Relaxed structures from a DFT study of the recoil ejection of TiH from the surface of initially bare TiN(100), then modified (added H: 1.4 per nm²)

They can include metastable forms, forms that only their symmetry keeps from distorting, and reference structures, such as a clean host or a free molecule. Many lattices were held, and may come from another functional. Learned potentials proposed many of the starting structures, and made any amorphous part.

A slab (1 H, 32 N and 32 Ti atoms), relaxed in r2SCAN with the first 32 atoms held:
65
Lattice="8.4487 0 0 0 8.4487 0 0 0 22.2" pbc="T T F"
N 0 0 2
Ti 2.112 0 2
N 4.224 0 2
Ti 6.337 0 2
Ti 0 2.112 2
N 2.112 2.112 2
Ti 4.224 2.112 2
N 6.337 2.112 2
N 0 4.224 2
Ti 2.112 4.224 2
N 4.224 4.224 2
Ti 6.337 4.224 2
Ti 0 6.337 2
N 2.112 6.337 2
Ti 4.224 6.337 2
N 6.337 6.337 2
Ti 0 0 4.112
N 2.112 0 4.112
Ti 4.224 0 4.112
N 6.337 0 4.112
N 0 2.112 4.112
Ti 2.112 2.112 4.112
N 4.224 2.112 4.112
Ti 6.337 2.112 4.112
Ti 0 4.224 4.112
N 2.112 4.224 4.112
Ti 4.224 4.224 4.112
N 6.337 4.224 4.112
N 0 6.337 4.112
Ti 2.112 6.337 4.112
N 4.224 6.337 4.112
Ti 6.337 6.337 4.112
N 0 0 6.273
Ti 2.111 0 6.3
N 4.224 0 6.273
Ti 6.337 0 6.3
Ti 0 2.148 6.29
N 2.113 2.111 6.27
Ti 4.224 2.113 6.3
N 6.335 2.111 6.27
N 0 4.224 6.26
Ti 2.076 4.224 6.29
N 4.224 4.224 6.273
Ti 6.373 4.224 6.291
Ti 0 6.3 6.29
N 2.113 6.338 6.27
Ti 4.224 6.336 6.3
N 6.335 6.338 6.27
Ti 0 0 8.302
Ti 4.224 0 8.318
Ti 2.111 2.113 8.318
Ti 6.337 2.113 8.319
Ti 4.224 4.224 8.302
Ti 2.111 6.336 8.318
Ti 6.337 6.336 8.319
N 0 2.102 8.431
N 2.122 4.224 8.431
N 6.327 4.224 8.432
N 0 6.346 8.431
N 2.108 0 8.463
N 6.341 0 8.463
N 4.224 2.117 8.463
Ti 0 4.224 8.537
N 4.224 6.332 8.463
H 0.002 4.224 10.289
